First-principles data

At the r2SCAN+rVV10 level, the reaction Zr* + 4 F* + 3 Al(CH3)3(g) → ZrF(CH3)3(g) + 3 AlF(CH3)2(g) at the added Zr atom (originally bonded to 6 F) on β-ZrF4(100) with one ZrF4 adunit (1.54 nm² supercell) (remark: this method missed its lab check on which materials etch) shows a ΔE_rxn per atom removed (overall reaction) of 2.96 eV. At the HSE06-D3(BJ)//r2SCAN+rVV10 level, the reaction Hf* + 4 F* + SiH4(g) → Hf vacancy + HfHF3(g) + SiH3F(g) at a top Hf atom (originally bonded to 6 F) on amorphous HfF4 model (1.39 nm² supercell) (remark: r2SCAN+rVV10 missed its lab check on which materials etch; one site of one small amorphous model) shows a ΔE_rxn per atom removed (overall reaction) of 3.68 eV. According to HSE06-D3(BJ)//r2SCAN+rVV10, the etch reaction NiCl2(s) + 2 CO(g) → NiCl2(CO)2(g) of periodic bulk crystal of NiCl2 [R-3m] (remark: only r2SCAN+rVV10 has a lab check's verdict) has a ΔE_rxn per atom removed (overall reaction) of 1.12 eV. According to rev-vdW-DF2//r2SCAN+rVV10, the reaction Hf* + 4 F* + CH3CN(g) → Hf vacancy + HfF4(CH3CN)(g) at a top Hf atom (originally bonded to already come out onto the surface, 6.3 Å from its site, and has 6 F) on fluorinated monoclinic HfO2(-111) surface at a F coverage of 18.3 nm⁻² (restructured surface, 1.31 nm² supercell) (remark: not checked against measurements; the surface has many rebuilt forms, and lower ones may exist; the surface is metastable, as it has a lower form) has a ΔE_rxn per atom removed (overall reaction) of 1.50 eV. At the rev-vdW-DF2//r2SCAN+rVV10 level, the reaction Al* + 3 F* + 2 CH3SH(g) → Al vacancy + AlF(SCH3)2(g) + 2 HF(g) at a top Al atom (originally bonded to 5 F) on α-AlF3(01-12), 5c site (1.92 nm² supercell) (remark: r2SCAN+rVV10 missed its lab check on which materials etch) shows a ΔE_rxn per atom removed (overall reaction) of 6.21 eV. At the RPBE//r2SCAN+rVV10 level, the reaction Al* + 3 F* + HBr(g) → Al vacancy + AlF2Br(g) + HF(g) at a top Al atom (originally bonded to 3 F and 3 O) on surface-fluorinated α-Al2O3(0001), 10.2 F nm⁻² (restructured surface, 1.37 nm² supercell) (remark: r2SCAN+rVV10 missed its lab check on which materials etch; the starting site has a lower form; the surface has many rebuilt forms, and lower ones may exist) shows a ΔE_rxn per atom removed (overall reaction) of 3.03 eV. According to r2SCAN+rVV10, the reaction Ga* + 3 F* + SiCl4(g) → Ga vacancy + GaF2Cl(g) + SiFCl3(g) at a top Ga atom (originally bonded to 3 F and 2 O) on F-terminated β-Ga2O3(010) (11.6 F/nm²) (1.37 nm² supercell) (remark: this method missed its lab check on which materials etch; the surface is metastable, as it has a lower form) has a ΔE_rxn per atom removed (overall reaction) of 4.01 eV.